a shorted metal-ferroelectric-metal structure of Pca2_1 HfO2(111) with Ru(0001) as top and bottom electrodes (6 cation planes thick, hcp Ru strained to fit the film, abrupt single-domain model, polarization counted from cubic fluorite, with 1/2 O added and 1/2 H added for each outermost cation at its top interface) was studied in r2SCAN+rVV10 (remark: not checked against measurements), where its difference between the polarities in the two interfaces' mean electron barrier (polarized up minus down) equals -0.18 eV, its energy difference between the polarities (polarized up minus down) equals -0.27 J/m² and its voltage on the top electrode that makes both polarities equally stable (to first order) equals 0.42 V.

Within PBEsol on r2SCAN+rVV10 geometries, a shorted metal-ferroelectric-metal structure of Pca2_1 Hf0.5Zr0.5O2(001) with Mo(110) as top and bottom electrodes (8 cation planes thick, ordered alloy, bcc Mo strained to fit the film, single domain, polarization counted from cubic fluorite, with Si in place of all the outermost cations at its top interface) (remark: not checked against measurements; an interface reacted) is found to have a difference between the polarities in the two interfaces' mean electron barrier (polarized up minus down) of -0.32 eV.

an orthorhombic (Pca2_1) ZrO2(001) ferroelectric capacitor with Ti-terminated TiN(111) electrodes at zero bias (8 cation planes thick, rock-salt TiN strained to fit the film, abrupt single-domain model, polarization counted from cubic fluorite, with 1 O added for each outermost cation at its top interface) was studied in LDA on r2SCAN+rVV10 geometries (remark: not checked against measurements), where its difference between the polarities in the two interfaces' mean electron barrier (polarized up minus down) equals 0.09 eV and its energy difference between the polarities (polarized up minus down) equals -0.34 J/m².

Within PBEsol on r2SCAN+rVV10 geometries, an orthorhombic (Pca2_1) Hf0.5Zr0.5O2(001) ferroelectric capacitor with Ti-terminated TiN(111) electrodes at zero bias (8 cation planes thick, ordered alloy, rock-salt TiN strained to fit the film, single domain, polarization counted from cubic fluorite, with Si in place of all the outermost cations at its top interface) (remark: not checked against measurements; an interface reacted) is found to have a difference between the polarities in the two interfaces' mean electron barrier (polarized up minus down) of -0.29 eV and an energy difference between the polarities (polarized up minus down) of -0.05 J/m².

Within LDA on r2SCAN+rVV10 geometries, a shorted metal/AlN/metal structure ((0001)-oriented wurtzite film, Ru(0001) electrodes) (8 cation planes thick, hcp Ru strained to fit the film, abrupt single-domain model, with 1/3 H added for each outermost cation at its top interface) (remark: not checked against measurements; sensitive to the k-mesh) is found to have a difference between the polarities in the two interfaces' mean electron barrier (polarized up minus down) of -0.09 eV.

a Pca2_1 Hf0.5Zr0.5O2(111) ferroelectric capacitor with Rh(111) electrodes under short-circuit boundary conditions (6 cation planes thick, ordered alloy, fcc Rh strained to fit the film, abrupt single-domain model, polarization counted from cubic fluorite, with 1 O added for each outermost cation at its top interface) was studied in RPBE on r2SCAN+rVV10 geometries (remark: not checked against measurements), where its difference between the polarities in the two interfaces' mean electron barrier (polarized up minus down) equals 0.09 eV and its energy difference between the polarities (polarized up minus down) equals -0.62 J/m².